formula	case	theory	remark	vertical optical emission energy, conduction band to defect, charge +1 before capture [eV]	vertical optical transition energy for electron ionization at q = 0 [eV]	vertical emission energy for recombination of a valence band hole with the defect in charge state 0 [eV]	vertical photoionization energy for hole emission from charge state +1 [eV]
diamond cubic Si	H at an interstitial site adjacent to Pt at a substitutional site (H(i)–Pt(Si)), total magnetic moment 0 μB for q = +1 and 1 μB for q = 0	HISS	such values missed their lab check	0.77	1.17	0.25	0.65